Simulation summary

When lone Ni atom on a substrate-free h-BN monolayer with a four-atom hole left by taking out one N and its three nearest neighbours (adsorbed state, relaxed) is calculated with r2SCAN+rVV10, the Bader charge of Ni is 1.04 e, the Hirshfeld moment of Ni is 0.55 μB, the net spin moment is 2 μB and the shortest Ni-N distance is 1.71 Å.

When a surface Ni atom (bonded to 5 Si, and to W of the adsorbate; 0.1 Å below the adsorbate-free surface's top heavy atom) beside reacted WCl6 (split into Cl4W (on Ni and Si) and 2 × Cl (on Si)) on clean (010)-oriented NiSi surface (Pnma convention, b shorter than a and c) (adsorbed at a surface density of 0.89 × 10¹⁴ per cm²) is calculated with r2SCAN on r2SCAN+rVV10 geometries (remark: the thin slab distorts; the surface is metastable, as it has a lower form; other products may be lower), the Bader charge of Ni (ground state) is -0.34 e and the Bader charge of Ni (with the core hole, counting its charge) is 0.00 e.

When an isolated Ni atom on unsupported graphene with a divacancy whose rim has 4 C sites occupied by N (adsorbed state, relaxed) is calculated with r2SCAN+rVV10, the Bader charge of Ni is 0.98 e, the Hirshfeld moment of Ni is 0.00 μB, the net spin moment is 0 μB and the shortest Ni-N distance is 1.87 Å.

We ran r²SCAN on a substitutional Ni impurity (Ni_Re) in Re (space group P6_3/mmc, no. 194) and found that its Bader charge of Ni is -0.18 e, its magnetic moment of Ni is 0.0 μB, its relaxation volume is -3.7 Å³ and its shortest Ni-Re distance is 2.70 Å.